Calculated properties

MACE-MPA-0+D3(BJ) (machine-learned potential) predicts that GeSi$_5$N$_8$ (space group Pm, #6) (-2% biaxial strain in the (001) plane) has an energy relative to the unstrained cell of 12.40 meV/atom and a mean in-plane stress, positive in tension of -9.490 GPa.
non-SCC DFTB (tight binding) gives 3C-silicon carbide (+3% biaxial strain in the (001) plane, other dimensions held) an energy relative to the unstrained cell of 24.82 meV/atom and a mean in-plane stress, positive in tension of 11.17 GPa.
MACE-MPA-0 (machine-learned potential) gives K$_4$ZnAsP (space group R3m, #160) (+3% uniaxial strain along [11-20], other dimensions held) an energy relative to the unstrained cell of 2.556 meV/atom and a uniaxial stress, positive in tension of 0.737 GPa.
PBE predicts that Sr$_2$AgGaO$_4$ (space group P4/mmm, #123) (+3% shear strain between [110] and [001]) has an energy relative to the unstrained cell of 0.658 meV/atom and a shear stress of 0.453 GPa.
PBE gives RuFeTe2Se2 (space group P2/m) (biaxially strained by +1% in the (100) plane) (remark: doubtful) an energy relative to the unstrained cell of 2.567 meV/atom and a mean in-plane stress, positive in tension of 2.084 GPa.
EAM (force field) predicts that Fe$_4$Co$_3$Pd (space group Im-3m, #229) (+1.5% uniaxial strain along [111]) has an energy relative to the unstrained cell of 2.266 meV/atom and a uniaxial stress, positive in tension of 3.981 GPa.
PBE predicts that γ-silicon nitride (space group Fd-3m, #227) (+1% biaxial strain in the (001) plane) has an energy relative to the unstrained cell of 2.800 meV/atom and a mean in-plane stress, positive in tension of 5.419 GPa.
PBEsol gives In5PAs4 (space group I-4) (+2% biaxial strain in the (001) plane, other dimensions held) an energy relative to the unstrained cell of 8.273 meV/atom and a mean in-plane stress, positive in tension of 2.307 GPa.
PBE gives Hf$_3$ZrO$_8$ (space group P-4m2, #115) (+3% biaxial strain in the (110) plane) an energy relative to the unstrained cell of 20.87 meV/atom and a mean in-plane stress, positive in tension of 9.472 GPa.
PET-OMat-S (machine-learned potential) gives Mo$_2$CrN$_3$ (space group Cmc2$_1$, #36) (+2.4% biaxial strain in the (001) plane, other dimensions held) an energy relative to the unstrained cell of 17.10 meV/atom and a mean in-plane stress, positive in tension of 10.97 GPa.
PBEsol gives LaScTa2O8 (space group Cm) (uniaxially strained by +1.5% along [001]) an energy relative to the unstrained cell of 1.003 meV/atom and a uniaxial stress, positive in tension of 1.817 GPa.
LAK predicts that cubic strontium titanate (-1.5% uniaxial strain along [001]) has an energy relative to the unstrained cell of 2.951 meV/atom and a uniaxial stress, positive in tension of -4.686 GPa.
MACE-MPA-0 (machine-learned potential) predicts that In2PAs (space group P-4m2) (+1.5% shear strain between [110] and [001]) has an energy relative to the unstrained cell of 0.675 meV/atom and a shear stress of 0.513 GPa.
PBE predicts that a 2D form of molybdenum ditelluride (MoTe$_2$) (+1.5% biaxial strain in its plane) has an energy relative to the unstrained cell of 5.045 meV/atom and a mean in-plane stress, positive in tension of 1.438 N/m.
PET-OMat-S (machine-learned potential) gives K$_4$CuCrS$_4$ (space group I222, #23) (+1% biaxial strain in the (001) plane) an energy relative to the unstrained cell of 0.761 meV/atom and a mean in-plane stress, positive in tension of 0.448 GPa.
PBEsol predicts that Cd$_4$SSe$_2$Te (space group Pm, #6) (-1% biaxial strain in the (001) plane) has an energy relative to the unstrained cell of 1.440 meV/atom and a mean in-plane stress, positive in tension of -0.684 GPa.
TPSS gives zinc-blende CdTe (space group F-43m) (+1% biaxial strain in the (110) plane) an energy relative to the unstrained cell of 1.332 meV/atom and a mean in-plane stress, positive in tension of 0.594 GPa.
PBE+D3(BJ) predicts that CdGeI$_4$ (space group Pm, #6) (-1.5% uniaxial strain along [010]) has an energy relative to the unstrained cell of 0.929 meV/atom and a uniaxial stress, positive in tension of -0.561 GPa.
PBE+D3 predicts that CaMgAsI (space group Pmm2, #25) (+1% biaxial strain in the (001) plane) has an energy relative to the unstrained cell of 0.579 meV/atom and a mean in-plane stress, positive in tension of 0.268 GPa.
PET-OMat-S+D3(BJ) (machine-learned potential) predicts that KSrHfBiO$_6$ (space group F-43m, #216) (+1.5% biaxial strain in the (111) plane) has an energy relative to the unstrained cell of 5.034 meV/atom and a mean in-plane stress, positive in tension of 3.685 GPa.
optB88-vdW gives MoWS$_4$ (space group P-6m2, #187) (-1% biaxial strain in the (0001) plane) an energy relative to the unstrained cell of 3.265 meV/atom and a mean in-plane stress, positive in tension of -2.877 GPa.
PET-OMat-S (machine-learned potential) gives otavite (cadmium carbonate) (-3.6% biaxial strain in the (10-10) plane, other dimensions held) an energy relative to the unstrained cell of 21.62 meV/atom and a mean in-plane stress, positive in tension of -8.715 GPa.
r²SCAN predicts that SrZrSi2 (space group Amm2) (+1% biaxial strain in the (001) plane) (remark: doubtful: it includes the strain energy of another functional's geometry) has an energy relative to the unstrained cell of -0.137 meV/atom.
PBE gives Ba2LaNbO6 (space group C2/m) (-2% biaxial strain in the (001) plane) an energy relative to the unstrained cell of 7.089 meV/atom and a mean in-plane stress, positive in tension of -3.487 GPa.
MACE-MPA-0 (machine-learned potential) gives SnGe2SeTe2 (space group Imm2) (+3.6% biaxial strain in the (001) plane) an energy relative to the unstrained cell of 16.48 meV/atom and a mean in-plane stress, positive in tension of 2.514 GPa.
MACE-MPA-0 (machine-learned potential) predicts that Y$_2$GeSiO$_7$ (space group Cm, #8) (+1.5% uniaxial strain along [001], other dimensions held) has an energy relative to the unstrained cell of 1.667 meV/atom and a uniaxial stress, positive in tension of 2.528 GPa.
PBE gives GaAlAsSb (space group R3m, #160) (+1.5% uniaxial strain along [0001], other dimensions held) an energy relative to the unstrained cell of 1.988 meV/atom and a uniaxial stress, positive in tension of 1.639 GPa.
PBEsol predicts that OsAl$_2$ (space group I4/mmm, #139) (+0.8% biaxial strain in the (001) plane) has an energy relative to the unstrained cell of 2.141 meV/atom and a mean in-plane stress, positive in tension of 3.076 GPa.
MACE-MPA-0+D3(BJ) (machine-learned potential) gives K$_2$HgTiTe$_4$ (space group I-42m, #121) (-4.5% biaxial strain in the (001) plane) an energy relative to the unstrained cell of 14.44 meV/atom and a mean in-plane stress, positive in tension of -1.624 GPa.
PET-OMAD-S+D3(BJ) (machine-learned potential) predicts that HfPtS$_2$Se$_2$ (space group Pm, #6) (+2.25% shear strain between [010] and [100]) has an energy relative to the unstrained cell of 0.848 meV/atom and a shear stress of 0.584 GPa.
PBEsol predicts that Ti3SiO8 (space group C2/m) (+2% biaxial strain in the (001) plane, other dimensions held) (remark: doubtful) has an energy relative to the unstrained cell of 12.73 meV/atom.
CHGNet 0.3.0 (machine-learned potential) gives NbAs2 (space group C2/m) (+1.5% shear strain between [010] and [100]) an energy relative to the unstrained cell of 0.263 meV/atom and a shear stress of 0.301 GPa.